Calculated properties

* 4H-SiC, P-C pair (PSi–CSi), 4H polytype, charge 0, spin 1/2, on the quasi-cubic site of Si and the quasi-cubic site of Si, about C1 symmetry, nucleus: C with 1 P at 1.71 Å and 2 Si at 1.82 to 1.83 Å, 2.64 Å from the atom with the most spin: r2SCAN on HSE06 geometries (remark: this charge is never the stable one; in a test radical the isotropic part was over 25% off the all-electron value) isotropic ¹³C hyperfine coupling constant 43.8 MHz, dipolar ¹³C hyperfine coupling constant T (A∥ = a_iso + 2T) 3.35 MHz
* C (Fd-3m), B on C's site next to S on C's site, charge 0, spin 1/2, about Cs symmetry, nucleus: C with 3 C at 1.52 to 1.54 Å and 1 B at 1.55 Å, 2.53 Å from the atom with the most spin: DD-PBE0 on HSE06 geometries isotropic ¹³C hyperfine coupling constant 20.9 MHz, dipolar ¹³C hyperfine coupling constant T (A∥ = a_iso + 2T) 1.46 MHz, net spin within the atom's Voronoi cell 0.024 electrons